Computed values

At the r²SCAN level, a Ga dangling bond (backed by three N) near the interface of SiO2 on GaN(1-100) (0.7 Å into the GaN from interface 2) (remark: one site in one model; the same calculation in HSE06 failed its lab check on Si and SiC) shows a transition level above valence band of GaN (+1/0) of 2.24 eV.

At the HISS level, nitrogen vacancy near the Al2O3/GaN(0001) interface (3.5 Å into the GaN from interface 2, the N face, (000-1), of GaN against Al2O3, at a site bonded to 4 Ga) (remark: one site in one model; a metastable level in HSE06; not converged with the cell's size; the same calculation in HSE06 missed its lab check) shows a transition level above valence band of GaN (+3/+2) of 1.17 eV.

At the r²SCAN level, an N vacancy near the interface of a Si3N4 layer on the polar faces of GaN (5.5 Å into the amorphous Si3N4 from interface 1, the Ga face, (0001), of GaN against Si3N4, at a site bonded to 3 Si) (remark: one site in one model; a metastable level in HSE06; includes a wider rearrangement of the stack; the defect moves or rebonds away from this site; not converged with the cell's size; the same calculation in HSE06 missed its lab check) shows a transition level above valence band of GaN (0/-1) of 1.28 eV.